DFT results

Formula  Space group  Theory  Result
V3PbCs2F12  No. 12  HSE06  magnitude of the largest V magnetic moment within atomic spheres 2.18 μ_B
FeNa2F6  No. 139  HSE06  magnitude of the largest Fe magnetic moment within atomic spheres 3.23 μ_B